Relaxed structures from a DFT study of these cases:
- interstitial Ru in Ni2Al3 (P-3m1)
- Ru on Al's site in Ni2Al3 (P-3m1)
- Ru on Ni's site in Ni2Al3 (P-3m1)
- interstitial Ru next to a vacancy of Al in Ni2Al3 (P-3m1)

They can include metastable forms and reference structures, such as a clean host or a free molecule. Learned potentials proposed many of the starting structures, and made any amorphous part.

A periodic cell (Al107Ni72Ru), relaxed in r2SCAN:
180
Lattice="0 0 14.5981 0 13.878 4.866 -12.0187 6.939 -4.866" pbc="T T T"
Al -8.033 4.638 -3.159
Al -10.054 8.073 -3.163
Al -10.023 5.787 -1.705
Ni -1.956 1.129 -0.723
Ni -8.014 4.627 -0.714
Ni -4.006 4.623 -0.709
Ni -10.019 8.094 -0.706
Ni -6.01 8.095 -0.714
Ni -8.013 11.565 -0.714
Ni -10.018 15.036 -0.709
Al -6.007 3.468 -0.001
Al -1.999 3.454 0.011
Al -8.013 6.94 -0.001
Al -4.005 6.933 0.001
Al -10.015 10.408 -0.001
Al -8.017 13.882 0.001
Al -10.027 17.359 0.011
Ni -3.994 2.306 0.708
Ni -10.015 5.782 0.715
Ni -6.011 5.779 0.715
Ni -8.008 9.254 0.709
Ni -10.019 12.721 0.715
Al -1.965 1.134 1.703
Al -8.017 4.629 1.714
Al -4.002 4.621 1.711
Al 0 4.603 1.707
Al -10.008 8.1 1.706
Al -6.007 8.095 1.709
Al -2.006 8.089 1.713
Al -8.012 11.567 1.709
Al -4.027 11.553 1.707
Al -10.018 15.041 1.711
Al -6.016 15.036 1.713
Al -3.988 2.302 3.149
Al 0 2.305 3.161
Al -10.02 5.785 3.156
Al -6.007 5.786 3.155
Al -2 5.78 3.155
Al -4.002 9.249 3.155
Al -8.002 9.258 3.151
Al -10.012 12.722 3.155
Al -6.01 12.727 3.155
Al -2.075 12.68 3.189
Al -8.013 16.195 3.155
Ni -10.002 8.104 4.134
Ni 0 11.619 4.143
Ni -2 1.155 4.16
Ni -8.025 4.633 4.163
Ni -4.005 4.626 4.152
Ni 0 4.624 4.153
Ni -6.007 8.099 4.157
Ni -2.001 8.097 4.157
Ni -8.009 11.565 4.157
Ni -4.014 11.561 4.15
Ni -10.016 15.035 4.152
Ni -6.007 15.036 4.157
Al 0 0 4.879
Al -6.01 3.47 4.858
Al -2.004 3.469 4.865
Al -8.005 6.938 4.863
Al -4.002 6.943 4.867
Al 0 6.942 4.865
Al -10.013 10.415 4.863
Al -6.007 10.41 4.871
Al -1.992 10.42 4.877
Al -8.007 13.88 4.867
Al -3.991 13.882 4.877
Al -10.016 17.347 4.865
Ni -4.01 2.315 5.575
Ni 0 2.313 5.581
Ni -10.032 5.792 5.595
Ni -6.002 5.782 5.574
Ni -1.999 5.782 5.581
Ni -8.011 9.253 5.579
Ni -4 9.262 5.577
Ni 0 9.266 5.574
Ni -10.012 12.728 5.574
Ni -5.998 12.722 5.577
Ni -1.968 12.742 5.588
Ni -8.011 16.194 5.581
Al -2.01 1.161 6.572
Al -7.991 4.614 6.573
Al -4.007 4.628 6.576
Al 0 4.621 6.58
Al -9.95 8.133 6.555
Al -6.002 8.097 6.579
Al -2.001 8.102 6.577
Al -8.008 11.57 6.579
Al -3.986 11.577 6.573
Al 0 11.609 6.569
Al -10.014 15.033 6.576
Al -6.003 15.033 6.577
Al -4.017 2.319 8.017
Al 0 2.308 8.022
Al -6.008 5.788 8.021
Al -2.007 5.783 8.021
Al -8.008 9.255 8.031
Al -4.006 9.256 8.021
Al 0 9.274 8.015
Al -10.011 12.72 8.021
Al -6.006 12.72 8.021
Al -1.996 12.726 8.027
Al -8.014 16.188 8.021
Al -9.944 5.741 8.055
Ni -2.017 1.165 9
Ni -8.005 4.622 9.016
Ni -4.01 4.626 9.023
Ni 0 4.611 9.029
Ni -10.062 8.068 9.009
Ni -6.012 8.097 9.023
Ni -2.003 8.096 9.018
Ni -8.013 11.562 9.023
Ni -4.004 11.566 9.019
Ni 0 11.569 9.026
Ni -10.017 15.031 9.023
Ni -6.009 15.034 9.018
Al 0 0 9.683
Al -6.011 3.471 9.737
Al -2.005 3.476 9.729
Al -8.028 6.943 9.743
Al -4.012 6.941 9.733
Al 0 6.938 9.724
Al -10.02 10.393 9.743
Al -6.012 10.407 9.731
Al -2.002 10.408 9.731
Al -8.013 13.872 9.733
Al -4.006 13.879 9.731
Al -10.011 17.342 9.729
Ni -4.008 2.314 10.445
Ni -6.021 5.783 10.443
Ni -2.007 5.789 10.44
Ni -8.025 9.245 10.44
Ni 0 9.247 10.441
Ni -4.008 9.255 10.447
Ni -10.021 12.711 10.443
Ni -6.007 12.718 10.447
Ni -2.003 12.721 10.447
Ni -8.008 16.185 10.44
Ni 0 2.294 10.461
Ni -10.051 5.803 10.454
Al -2.069 1.194 11.421
Al -4.011 4.631 11.445
Al 0 4.65 11.439
Al -6.016 8.094 11.443
Al -2.005 8.094 11.442
Al -8.017 11.56 11.443
Al -4.002 11.568 11.446
Al 0 11.557 11.438
Al -10.013 15.028 11.445
Al -6.012 15.034 11.442
Ru 0 0 12.229
Al -4.011 2.316 12.897
Al 0 2.396 12.921
Al -6.013 5.781 12.887
Al -2.008 5.781 12.887
Al -8.031 9.241 12.881
Al -4.004 9.249 12.887
Al 0 9.24 12.883
Al -10.018 12.719 12.887
Al -6.011 12.725 12.887
Al -1.998 12.724 12.888
Al -8.017 16.188 12.887
Ni 0 4.635 13.882
Ni -2.001 8.092 13.889
Ni 0 11.549 13.866
Ni -3.993 11.572 13.895
Ni -6.011 15.038 13.889
Al 0 6.937 14.603
Al -6.009 10.409 14.59
Al -2.008 10.403 14.595
Al -4.013 13.877 14.595
Ni 0 2.272 15.32
Ni -1.998 5.772 15.309
Ni -4.01 9.246 15.306
Ni 0 9.25 15.311
Ni -6.017 12.721 15.306
Ni -1.987 12.731 15.327
Ni -8.018 16.201 15.309
Al 0 11.489 16.287
Al 0 9.247 17.763

A periodic cell (Al107Ni72Ru), relaxed in r2SCAN:
180
Lattice="0 0 14.5981 0 13.878 4.866 -12.0187 6.939 -4.866" pbc="T T T"
Al -7.994 4.615 -3.156
Al -10.019 8.229 -3.147
Al -9.936 5.763 -1.687
Ni -8.01 4.628 -0.708
Ni -4.007 4.626 -0.712
Ni -10.014 8.066 -0.714
Ni -6.002 8.095 -0.71
Ni -8.016 11.567 -0.711
Ni -10.019 15.038 -0.709
Al -10.051 10.397 -0.104
Al -6.008 3.47 0.001
Al -8.007 6.943 0.016
Al -6.016 10.408 0.005
Al -8.014 13.875 -0.004
Ni -4.004 2.318 0.71
Ni -6.005 5.782 0.711
Ni -8.035 9.252 0.699
Ni -10.011 12.721 0.713
Al -2 1.29 1.719
Al -8.001 4.62 1.72
Al -4.001 4.631 1.714
Al -10.015 8.109 1.704
Al -6.011 8.096 1.709
Al -2.006 8.092 1.711
Al -8.028 11.561 1.705
Al -4.006 11.569 1.715
Al -10.009 15.031 1.713
Al -6.011 15.032 1.708
Al 0 4.5 1.77
Ru 0 0.019 2.445
Al -1.98 5.784 3.15
Al -8.014 9.251 3.149
Al -10.013 5.785 3.162
Al -6.004 5.782 3.157
Al -4.002 9.254 3.157
Al -10.017 12.72 3.154
Al -6.012 12.724 3.155
Al -8.011 16.187 3.157
Ni -10.017 8.098 4.146
Ni -6.009 8.098 4.15
Ni 0 11.55 4.129
Ni -2.025 15.041 4.129
Ni -8.008 4.623 4.159
Ni -4.003 4.628 4.155
Ni 0 4.684 4.184
Ni -2 8.099 4.157
Ni -8.013 11.563 4.151
Ni -3.994 11.577 4.166
Ni -10.015 15.031 4.156
Ni -6.01 15.035 4.156
Al -1.968 3.458 4.762
Al -6.002 3.469 4.871
Al -8.011 6.94 4.86
Al -4.004 6.936 4.863
Al 0 6.949 4.888
Al -10.016 10.409 4.863
Al -6.008 10.41 4.864
Al -2.007 10.413 4.868
Al -8.014 13.877 4.865
Al -4.007 13.883 4.886
Al -10.016 17.344 4.867
Al 0 0.016 4.964
Ni -3.983 2.313 5.565
Ni 0 2.325 5.558
Ni -10.014 5.784 5.578
Ni -6.011 5.782 5.581
Ni -2.008 5.782 5.579
Ni -4.009 9.248 5.576
Ni -8.01 9.253 5.572
Ni 0 9.262 5.579
Ni -10.019 12.721 5.58
Ni -6.014 12.722 5.576
Ni -1.983 12.747 5.592
Ni -8.013 16.193 5.578
Ni -10.001 19.645 5.608
Al -2.004 1.17 6.57
Al -8.012 4.63 6.581
Al -3.991 4.622 6.571
Al 0 4.618 6.573
Al -10.01 8.098 6.563
Al -6.007 8.093 6.574
Al -2.01 8.092 6.579
Al 0 11.513 6.558
Al -8.016 11.567 6.576
Al -4.025 11.554 6.576
Al -10.015 15.035 6.576
Al -6.018 15.034 6.577
Al -4.005 2.312 8.015
Al 0 2.309 8.01
Al -10.009 5.784 8.018
Al -6.006 5.785 8.021
Al -2.002 5.781 8.02
Al -4.008 9.248 8.023
Al 0 9.24 8.023
Al -7.999 9.255 8.014
Al -10.021 12.723 8.025
Al -6.016 12.725 8.022
Al -2.083 12.702 8.046
Al -8.014 16.19 8.025
Al -4.03 16.191 8.022
Ni -2.002 1.159 9.012
Ni -8.025 4.638 9.032
Ni -4.006 4.624 9.017
Ni 0 4.622 9.014
Ni -9.994 8.102 8.995
Ni -6.009 8.096 9.022
Ni -2.004 8.092 9.022
Ni -8.012 11.565 9.02
Ni -4.009 11.567 9.024
Ni 0 11.593 9.015
Ni -10.021 15.035 9.019
Ni -6.017 15.034 9.022
Ni -2.005 15.005 9.018
Al 0 0 9.731
Al -6.011 3.471 9.73
Al -2.003 3.47 9.729
Al -4.004 6.938 9.731
Al 0 6.939 9.729
Al -10.015 10.415 9.709
Al -6.01 10.409 9.733
Al -2.003 10.405 9.733
Al -8.018 13.878 9.734
Al -4.012 13.882 9.748
Al -10.016 17.347 9.734
Al -8.012 6.944 9.752
Ni -4.009 2.314 10.438
Ni 0 2.313 10.436
Ni -6.005 5.783 10.442
Ni -2 5.782 10.446
Ni -8.015 9.257 10.442
Ni -4.005 9.254 10.444
Ni 0 9.265 10.435
Ni -10.015 12.716 10.446
Ni -6.014 12.721 10.444
Ni -8.012 16.194 10.449
Ni -10.036 5.808 10.458
Ni -2.018 12.706 10.474
Al -2.009 1.159 11.429
Al -4.003 4.628 11.442
Al 0 4.623 11.444
Al -6.001 8.095 11.443
Al -2.004 8.096 11.442
Al -8.018 11.57 11.446
Al 0 11.563 11.45
Al -10.013 15.031 11.443
Al -6.008 15.035 11.442
Al -4.017 11.559 11.452
Al 0 2.312 12.863
Al -6.003 5.786 12.888
Al -1.998 5.784 12.891
Al -7.989 9.252 12.888
Al -4.004 9.251 12.891
Al 0 9.25 12.887
Al -10.039 12.723 12.882
Al -6.014 12.721 12.889
Al -2.006 12.724 12.895
Al -8.017 16.193 12.889
Ni 0 4.61 13.91
Ni -1.997 8.096 13.885
Ni -4.01 11.562 13.891
Ni 0 11.564 13.889
Ni -6.01 15.037 13.882
Al 0 0.002 14.487
Al -2.004 3.476 14.575
Al -4 6.939 14.6
Al 0 6.923 14.632
Al -2.003 10.408 14.6
Al -4.008 13.879 14.592
Al -10.011 17.352 14.6
Ni 0 2.285 15.244
Ni -2.003 5.777 15.312
Ni 0 9.247 15.307
Ni -4.007 9.255 15.315
Ni -6.008 12.721 15.313
Ni -2.005 12.723 15.31
Ni -8.01 16.187 15.308
Al 0 11.563 16.303
Al 0 9.243 17.747
Al -4.02 16.194 17.746
Al -2.01 12.723 17.751
